DFT results

Calculations on the Mg-Au compound Mg₂Au (P6̄2m, No. 189) with DFT-r2SCAN (remark: metallic, and in good metals electrons carry most of the heat) yield a Pugh's ductility index (B/G) of 2.99, a speed of sound (longitudinal) of 3.74 km s⁻¹, a sound velocity v_T (shear mode) of 1.80 km s⁻¹, a Debye velocity of 2.02 km s⁻¹, a Debye temp. of 224 K and a minimal lattice thermal conductivity (k_min) of 0.56 W/m-K.

Calculations on the W-Ir-Ga compound WIr₃Ga₂ (P4/mmm, No. 123) with DFT-r2SCAN (remark: metallic, and in good metals electrons carry most of the heat) yield a Pugh's ductility index (B/G) of 2.36, a speed of sound (longitudinal) of 4.95 km s⁻¹, a sound velocity v_T (shear mode) of 2.57 km s⁻¹, a Debye velocity of 2.88 km s⁻¹, a Debye temp. of 354 K and a minimal lattice thermal conductivity (k_min) of 0.96 W/m-K.

With DFT-r2SCAN, we obtain for CoAsP (P21/c) a Pugh's ductility index (B/G) of 1.29, a speed of sound (longitudinal) of 7.05 km s⁻¹, a sound velocity v_T (shear mode) of 4.35 km s⁻¹, a Debye velocity of 4.80 km s⁻¹, a Debye temp. of 591 K and a minimal lattice thermal conductivity (k_min) of 1.5 W/m-K.

With DFT-r2SCAN, we obtain for the Sc-Zn compound Sc₄Zn (I4/mmm, No. 139) (remark: metallic, and in good metals electrons carry most of the heat) a Pugh's ductility index (B/G) of 1.69, a speed of sound (longitudinal) of 5.60 km s⁻¹, a sound velocity v_T (shear mode) of 3.22 km s⁻¹, a Debye velocity of 3.58 km s⁻¹, a Debye temp. of 376 K and a minimal lattice thermal conductivity (k_min) of 0.84 W/m-K.